DFT results

Within r²SCAN+rVV10, Mg₂PtAg (Fm3̄m) is found to have a V/N of 16 Å3/atom.
LiRu₂Ir₂Pd (P4/mmm) was studied in r²SCAN, where its V/N equals 14 Å3/atom.
Within BSE on r²SCAN, RuNOF₃ (Aea2) is found to have an oxygen K-edge XANES linear dichroic signal of 10.60 Mb and an energy of the first O K-edge peak below the conduction band minimum (BSE) of 3.3 eV.
Pd3SnO8 (P2/m) (temperature: 300) was studied in r²SCAN, where its r2SCAN-BTE orientationally averaged lattice thermal conductivity at 300 K in the isotopically pure limit equals 57.65 W/m-K, its four-phonon scattering fraction for heat-carrying modes at 300 K from the Boltzmann transport equation with r2SCAN equals 5.1 % and its Λ50 at 300 K (phonon BTE, r2SCAN) equals 94.8 nm.
Within r²SCAN+rVV10, LiGa₂AlAs₂Te₂ (Pmc2₁) is found to have a V/N of 26 Å3/atom.
Ru3Pt3Ga10 (P-4n2) was studied in r²SCAN, where its D_calc equals 10.79 g/cm^3, its energy relative to the most stable decomposition products equals 40 meV atom⁻¹, its cohesive energy (E_coh) equals 4.52 eV/atom and its total DOS at the Fermi energy equals 0.09 per eV per atom.
Within Boltzmann equation in the hybrid HSE06, CuMg5O6 (C2) (temperature: 300) is found to have a mean relative phonon linewidth at 300 K (BTE, HSE06) of 0.94 % and a coherence fraction κC/κL at 300 K (HSE06, BTE) of 8.03 %.
Cs₂NaPt₃RhTe₆ (R3̄m) (carriers: holes) was studied in PBEsol, with the gap widened to HSE06's, where its ion-clamped dielectric constant (Eg increased to the HSE06 value) equals 10.2 and its static dielectric constant ε0 with a scissor correction to the HSE06 gap equals 13.0.
Within HSEsol, TlAu2ScCl6 (C2/m) is found to have a high-frequency dielectric constant of 3.09, a lowest zone-center optical phonon frequency of 12 cm-1 and a highest zone-centre phonon wavenumber with the longitudinal-optical (LO) correction of 389 cm-1.
Within r²SCAN+U, copper divanadate (Cu₂V₂O₇) (Pnma) is found to have a modulus of elasticity in shear of 29 GPa and a Young's modulus of elasticity of 73 GPa.
Within r²SCAN, HfSnO₄ (Pc) is found to have a D_calc of 8.55 g/cm^3, an energy relative to the most stable decomposition products of 42 meV atom⁻¹ and a cohesive energy (E_coh) of 6.29 eV/atom.
NaYAl₄Si₄ (P4/mmm) (no spin) was studied in r²SCAN, where its D_calc equals 3.02 g/cm^3, its cohesive energy (E_coh) equals 3.98 eV/atom and its total DOS at the Fermi energy equals 0.379 per eV per atom.
Within r²SCAN, CaMnNI (Pmmn) is found to have a largest atomic magnetic moment of 3.53 μ_B, a magnetization of 0.00 T and a FM stabilisation energy against the most favourable competing order of -481 meV per magnetic atom.
Within r²SCAN, the Ti₃O (112̄6) surface (R3̄c) is found to have a workfunction of 3.3 eV.
Ba₆Sr₄Mg₂Ga₂OsTa₂W₃O₃₀ (Immm) was studied in r²SCAN+U, where its D_calc equals 7.60 g/cm^3 and its energy relative to the most stable decomposition products equals 49 meV atom⁻¹.
Within r²SCAN+rVV10, the Nb₅SiSb₂ (100) surface (Cmcm) is found to have a workfunction of 4.5 eV.
Within r²SCAN, AuIrS₂ (R3̄m) is found to have a V/N of 19 Å3/atom.
Within Boltzmann equation in PET-OMat, on a structure that the potential relaxed and DFT didn't, CaMo₂O₄ (Pnma) (temperature: 300) is found to have a relative weight of the Wigner coherence term in κ_lat at 300 K (BTE with an ML interatomic potential) of 6.75 %, a relative contribution of four-phonon processes to the scattering of heat-carrying modes at 300 K, from the Boltzmann transport equation with a machine-learned potential of 17.8 %, a Λ at κ_cum/κL = 0.5 (MLP-based phonon BTE, 300 K) of 16.5 nm, a lattice contribution to the a-axis thermal conductivity at 300 K (MLFF + BTE) of 3.15 W/m-K, a lattice thermal conductivity κb at 300 K from BTE calculations with an ML potential of 12.02 W/m-K and a lattice thermal conductivity along [001] at 300 K obtained by solving the BTE with MLIP force constants of 4.86 W/m-K.
Ti₃Pd₅ (P4/mmm) was studied in r²SCAN, where its D_calc equals 9.12 g/cm^3, its energy relative to the most stable decomposition products equals -3 meV atom⁻¹, its cohesive energy (E_coh) equals 4.94 eV/atom and its total DOS at the Fermi energy equals 0.57 per eV per atom.
TlPbTa3O7(TeO3)F2 (P212121) (temperature: 300) was studied in GGA-PBEsol, where its PBEsol phonon thermal conductivity in the c direction at 300 K from the Boltzmann transport equation equals 0.69 W/m-K.
Within r²SCAN, AlSF (I4̄m2) is found to have an electronic contribution to the dielectric constant from r2SCAN of 3.50.
Within r²SCAN+U with independent particles and r²SCAN+U's gap, double perovskite Ca₂FeOsO₆ is found to have a spread in the absorption edge across light polarizations of 0.02 eV, an ε∞ (IPA) of 6.68, an absorption coefficient at 589 nm of 15.36 per μm and a theoretical maximum solar cell efficiency for a film 50 nm thick of 12.1 %.
Mn₃AsN (P4̄m2) (double counting: fixed, bands: r2scan, kelvin: 600) was studied in r²SCAN+DMFT at 600 K with a fixed double counting, paramagnetic, with an assumed rate for phonons, where its DMFT resistivity at 600 K equals 198 μΩ-cm and its DMFT thermopower in the paramagnetic state at 600 K equals -8 μV/K.
Within r²SCAN, YMo2SiC (Cmcm) is found to have a calculated energy gap of 0.0 eV.